rVV10 predicts that the Bi$_\text{Sb}$ defect (site 2 of 2) in AuSb$_4$Te$_7$ in P$\bar{3}$m1 (site fraction 1/12) has a density of states within about 0.4 eV of the Fermi level of 0.412 states/eV per atom.
r2SCAN predicts that intermetallic Rh$_2$PtCuAl$_8$ in C222 (remark: doubtful: the cell's symmetry or starting geometry may have kept it from a lower structure) has a density of states within about 0.4 eV of the Fermi level of 0.371 states/eV per atom.
r2SCAN+rVV10 predicts that the V$_\text{S}^{0}$ defect (next to 3 Li, 2 Mn and 1 Sc) in Li$_2$ScMnS$_4$ (lithium scandium manganese sulfide) in P2/m (simulation box of 32 atoms) has a density of states within about 0.4 eV of the Fermi level of 0.119 states/eV per atom, a spin polarisation near the Fermi level of 99.96 %, a net spin moment of the cell of 18 μB and a largest spin moment on one atom of 4.397 μB.
optPBE-vdW predicts that intermetallic BaAgBi in P$\bar{6}$m2 has a density of states within about 0.4 eV of the Fermi level of 0.215 states/eV per atom.
PBEsol gives Re substituting for Mo in MoCoNi2Si5 in I-4m2 (1 in 5) a density of states within about 0.4 eV of the Fermi level of 0.467 states/eV per atom.
HSE06 gives the Ga$_\text{Ge}$ defect (site 2 of 4) in La$_2$NiCuGe$_4$ (lanthanum nickel copper germanide) in C2 (site fraction 1/16) a density of states within about 0.4 eV of the Fermi level of 0.273 states/eV per atom.
r2SCAN gives the Li$_\text{Fe}$ defect (8-fold site) in xifengite (Fe$_5$Si$_3$) (10% Li-doped) (remark: doubtful) a density of states within about 0.4 eV of the Fermi level of 0.588 states/eV per atom, a spin polarisation near the Fermi level of -47.07 %, a net spin moment of the cell of 14.01 μB and a largest spin moment on one atom of 2.085 μB.
mBEEF predicts that the Hf$_\text{Pt}^{0}$ defect (site 2 of 4) in intermetallic HfPt$_9$Sn$_2$ in P4/mmm (simulation box of 24 atoms) has a density of states within about 0.4 eV of the Fermi level of 0.366 states/eV per atom.
r2SCAN+D3(BJ)-ATM predicts that a neutral Sn vacancy in Pd4Cu3Sn2 in C2/m (36-atom cell) has a density of states within about 0.4 eV of the Fermi level of 0.320 states/eV per atom.
r2SCAN+SOC predicts that ZrNi$_2$Si$_3$ (zirconium nickel silicide) in C2/m has a density of states within about 0.4 eV of the Fermi level of 0.363 states/eV per atom.
r2SCAN+SOC predicts that intermetallic CaPt$_3$Al$_2$ in P6/mmm has a density of states within about 0.4 eV of the Fermi level of 0.284 states/eV per atom.
vdW-DF-cx predicts that VCo3 in Pm-3m has a density of states within about 0.4 eV of the Fermi level of 1.028 states/eV per atom.